Computed values

gaseous GeHMe3, name: trimethylgermane / ωB97M-V without VV10//ωB97X-D3(BJ) / electric dipole moment 0.49 D
germanium dangling bond with two Si back-bonds and one Ge back-bond near the SiO2/Si0.25Ge0.75(001) interface, Si0.25Ge0.75 relaxed, 0.9 Å into the Si0.25Ge0.75 from interface 1, total charge +1, reaction: Ge-H + H on an anion → bare Ge + H2 / HSE (remark: one path at one site in one model; this method missed its lab check) / back-reaction barrier, Eb,rev 0.48 eV
otherwise H-terminated Si(001)-(2×1) with rebonded SB steps, reaction SiCl4(g) → SiCl3* + Cl* (dissociative adsorption) at the two atoms of the upper terrace's last dimer (bare Si and bare Si), lateral cell area of 4.73 nm² / transition-state theory on HSE06-D3(BJ)//r2SCAN+rVV10 with a ωB97M-V cluster correction (remark: r2SCAN+rVV10 missed its lab check on barriers; a barrierless path may exist) / lg(k/s⁻¹), adsorbed state → TS, at 800 °C 9.8 / lg(k/s⁻¹), adsorbed state → TS, at 1000 °C 10.2
a-SiO2 (4.1 OH/nm²), reaction O-H* + Ru(cymene)(chd) → O-Ru(chd)(cymene·H)* (Ru(cymene)(chd) = (1,3-cyclohexadiene)(p-cymene)ruthenium) at a full inhibitor layer of (dimethylamino)trimethylsilane (bound by SiMe3(NMe2) + H* → SiC3H9* + C2H7N; 2.8 per nm²), slab cell with a surface area of 1.45 nm² / ωB97M-V//r2SCAN+rVV10 (remark: not checked against measurements; from a constrained structure, not a true saddle; includes a rearrangement of the surface; one patch of a glass that a learned potential made; the slab has a lower form) / transition-state energy relative to the separated reactants 4.11 eV / activation energy Ea referenced to the adsorbed state 4.98 eV / shift of the transition-state energy by the inhibitor, inhibited less uninhibited surface, each at its best site 3.58 eV
initially bare Cu(111), after adsorbing 6.1 Br per nm², reaction HBr(g) → Br(surface) + 1/2 H2(g), 0.66 nm² cell / rev-vdW-DF2//r2SCAN+rVV10 (remark: r2SCAN+rVV10 missed its lab check) / mean reaction energy between zero coverage and this coverage -1.42 eV
the gas-phase dissociative ionization e⁻ + MoO2Cl2(OH2) → MoO2Cl(OH2) + Cl⁺ + 2 e⁻ / B2GP-PLYP-D3(BJ)//ωB97X-D3(BJ) (remark: not checked against measurements) / Eth (thermochemical, 0 K) 16.66 eV
interstitial O in amorphous Ga-Zn oxide (Ga:Zn = 1:2), at a site where it rests at charge 0 as a peroxide ion, with O bonded to Zn at 1.97 Å, Zn at 2.04 Å, Zn at 2.20 Å, and O bonded to Zn at 2.01 Å, Ga at 2.20 Å, Zn at 2.50 Å, Fermi level at the conduction band minimum, against ½O2 / HSE (remark: a learned potential made the glass; not checked against measurements, and a related check on crystals missed; one site in one model) / formation energy of the defect in the 0 charge state 0.42 eV
Ta(NMe2)5 adsorbed on hydroxylated monoclinic HfO2(-111), with 2.3 terminal OH, 2.3 bridging OH and 2.3 H2O per nm², coverage 0.76 per nm², intact / r2SCAN+rVV10 / distortion energy of the surface on adsorption 0.33 eV / distortion energy of the adsorbate, E_dist,ads 0.30 eV / interaction energy (E_int) of the distorted fragments, adsorbate and surface -1.57 eV / dispersion component of the adsorption energy from the nonlocal correlation functional -0.77 eV
elementary step CH3CH2C(O)CHCHCCHCH* + O* → CH3CH2C(O)CCHCCHCH* + OH* on Mo(110) / rev-vdW-DF2 (remark: not checked against measurements) / ΔE_rxn (species adsorbed separately) 0.62 eV
low-density amorphous InGaZnO4 (5.53 g/cm³), metal with a share of the trapped electrons at an O vacancy (charge 0) / HSE06 ΔSCF on r2SCAN geometries (remark: not checked against measurements; a learned potential made the glass; some sites may ionize in a larger cell; some sites include a lasting rearrangement of the glass) / average Ga 2p chemical shift at 22 gallium sites from the mean gallium binding energy in the defect-free film -0.52 eV / minimum Ga 2p core-level binding-energy shift over 22 Ga sites (relative to the Ga mean in the defect-free film) -1.35 eV / Ga 2p chemical shift with respect to the average Ga 2p binding energy in the defect-free film, highest of 22 sites where that atom is gallium 0.25 eV / Ga 2p ΔBE spread (1σ over the 22 selected sites that are Ga) 0.35 eV / average In 3d chemical shift at 25 indium sites from the mean indium binding energy in the defect-free film -0.36 eV / minimum In 3d core-level binding-energy shift over 25 In sites (relative to the In mean in the defect-free film) -1.56 eV
CaF2-type CoSi2, vacancy-mediated tantalum diffusion on the cobalt sublattice, path: the lowest for long-range travel / r²SCAN (remark: not checked against measurements) / lowest principal component of the activation elastic dipole tensor, transition state minus the orientation average of the ground state (positive if the crystal expands) -2.6 eV / intermediate principal component of the activation elastic dipole, saddle point minus orientation-averaged ground state (positive if it expands the crystal) 8.9 eV / highest principal value of the activation elastic dipole tensor (saddle point minus orientation-averaged ground state, positive for expansion) 16.4 eV
gaseous CF3C(OH)CHCO / ωB97M-V//ωB97X-D3(BJ) (remark: not checked against measurements) / AEA with rearrangement upon electron attachment 3.54 eV